Calculated properties

Task: estimate the r²SCAN result for the (01-12) face of Co3NiBaO8 in R-3m (terminated by 2 O, with 2 Co beneath).
Answer: work function 6.0 eV

Task: estimate the r²SCAN result for the (111) face of Cu3Au-type Ir3Ta (Ir3Ta-terminated, with Ir3Ta beneath).
Answer: work function 5.3 eV

Q: What does r²SCAN give for the (100) face of filled skutterudite Fe4UP12 (terminated by 4 P, with 4 Fe beneath)?
A: The work function is 4.9 eV.

Q: What does r2SCAN+rVV10 give for the (100) face of AlY5Te4 in I4/m (YTe-terminated, with YAl beneath)?
A: The work function is 3.4 eV.

Q: What does r²SCAN give for the (101) face of Cr2BiCaO8 in I-4m2 (Bi-terminated, with 2 O beneath)?
A: The work function is 3.9 eV.

Q: What does r²SCAN give for the (001) surface of Sr2Zn4Ga3Sn in P-4m2 (ending in half a plane of Zn over Sr)?
A: The work function is 3.4 eV.

Task: estimate the r²SCAN result for the (010) face of ordered Hf1.5Ti0.5N in Amm2 (Hf-terminated, with HfTiN2 beneath).
Answer: work function 3.6 eV

Q: What does r²SCAN give for the (001) face of Cu2ScYAs4 in P4mm (terminated by 2 As, with Y beneath)?
A: The work function is 5.6 eV.

Task: estimate the r²SCAN result for the (001) face of ZnMgSrGe2 in I-4m2 (terminated by half a plane of Sr, with Ge beneath).
Answer: work function 2.6 eV

Q: What does r²SCAN give for the (10-11) face of Ru7Ta in P-6m2 (terminated by 2 Ru, with 2 Ru and TaRu beneath)?
A: The work function is 4.5 eV.

Task: estimate the r²SCAN result for the (100) surface of Y5Pd2In4 in Pbam (ending in Y over In).
Answer: work function 3.5 eV

Q: What does r²SCAN give for the (111) surface of Heusler Ru2MnSi in Fm-3m (ending in Si over Ru)?
A: The work function is 5.3 eV.

Q: What does r²SCAN give for the (001) face of CuZr4P in P4/mcc (terminated by half a plane of CuP, with 4 Zr beneath)?
A: The work function is 4.1 eV.

Q: What does r²SCAN give for the (11-21) surface of HfRuGe in P-62m (ending in 2 Ge over 2 Hf)?
A: The work function is 4.3 eV.

Q: What does r²SCAN give for the (10-12) face of SnZnCa in P6_3mc (terminated by half a plane of Zn, with Sn and 2 Ca beneath)?
A: The work function is 3.5 eV.

Task: estimate the r2SCAN+rVV10 result for the (111) surface of ThSb in Fm-3m (ending in half a plane of Th over Sb).
Answer: work function 2.7 eV